Calculated properties

crystal	symmetry	case	method	result
TiRh7	Fm-3m	+3% biaxial strain in the (001) plane, other dimensions held	r2SCAN	mean nearest-neighbour distance 2.734 Å; minimum first-shell coordination distance d_min of Rh 2.734 Å; longest center-to-vertex distance in the Rh coordination polyhedron 2.774 Å
In5P4Sb	I-4m2, no. 119	-1% isotropic strain within the (001) plane	PBEsol	lowest ω_opt(Γ) (< 0 if imaginary) 34.48 cm-1